AlCuO$_2$ (P6$_3$/mmc) by r2SCAN+U -> rigidity modulus 84 GPa, Young's modulus (Y) 218 GPa
Ca$_4$PbTe$_5$ (R$\bar{3}$m) by r2SCAN+rVV10 -> rigidity modulus 27 GPa, Young's modulus (Y) 66 GPa
As2Se3 (R-3m) by r2SCAN+rVV10 -> rigidity modulus 26 GPa, Young's modulus (Y) 64 GPa; vs experiment: As2Se3 (amorphous): shear modulus = 7 GPa; As2Se3 (amorphous, glass): Young's modulus = 18.3 GPa
NTiZr$_2$ (Immm) by r²SCAN -> rigidity modulus 78 GPa, Young's modulus (Y) 199 GPa
B$_4$Mg$_3$Si (P$\bar{6}$m2) by r²SCAN -> rigidity modulus 82 GPa, Young's modulus (Y) 201 GPa
O$_5$TiW (Cm) by r²SCAN -> rigidity modulus 54 GPa, Young's modulus (Y) 143 GPa
STe$_4$Zn$_5$ (Imm2) by r2SCAN+rVV10 -> rigidity modulus 27 GPa, Young's modulus (Y) 69 GPa
BCuO$_2$ (I$\bar{4}$m2) by r2SCAN+U -> rigidity modulus 78 GPa, Young's modulus (Y) 209 GPa
Ba6V4SeS15 (Cc) by r²SCAN -> rigidity modulus 11 GPa, Young's modulus (Y) 29 GPa
ScNb3O (P4/mmm) by PBEsol -> rigidity modulus 55 GPa, Young's modulus (Y) 149 GPa
Cu$_5$GeNa$_{10}$O$_{20}$Ti$_4$ (C2/m) by r2SCAN+U -> rigidity modulus 69 GPa, Young's modulus (Y) 173 GPa
Al$_6$N$_7$Sc (P6$_3$) by r²SCAN -> rigidity modulus 111 GPa, Young's modulus (Y) 280 GPa
Zn2Sn3O8 (C2/m) by r²SCAN -> rigidity modulus 54 GPa, Young's modulus (Y) 144 GPa
InNiSc$_2$ (Fm$\bar{3}$m) by PBEsol -> rigidity modulus 28 GPa, Young's modulus (Y) 77 GPa
Zn2GeO4 (R-3) by r²SCAN -> rigidity modulus 30 GPa, Young's modulus (Y) 83 GPa
O$_2$SbTl (Pbcm) by r²SCAN -> rigidity modulus 14 GPa, Young's modulus (Y) 33 GPa